Crystal & Case & Functional & Remark & Fermi level, counted upwards from the conduction band minimum, at which the ion takes two electrons and parts into a neutral O vacancy and a distant ion (charge +1) [eV] \\
\hline
F on O's site in amorphous Ga-Zn oxide (Ga:Zn = 5:1) & at an O site originally bonded to Ga at 1.84 Å, Ga at 1.92 Å, Ga at 1.96 Å & r2SCAN & a learned potential made the glass; not checked against measurements; one site in one model & 0.45 \\
F_O in amorphous In-Zn oxide (In:Zn = 1:2) & at the oxygen position bound to zinc at 1.92, 1.99 and 2.06 Å and to indium at 2.28 Å before defect formation & DD-PBE0 & a learned potential made the glass; not checked against measurements; one site in one model; includes a lasting rearrangement of the glass & 0.59 \\